Computed values

crystal; case; theory; Ge–Si distance to the leaving group [Å]
first intermediate in the aqueous oxidation of the Ge-Si bond of Ge(OSiH3)(SiH3)2-SiH3 (a cluster model of SiGe under its native oxide) by HO2⁻; "3 further explicit waters, etchant at 1 mol/L, multistep oxidation; at this point: adduct"; B3LYP-D4/C-PCM; 2.392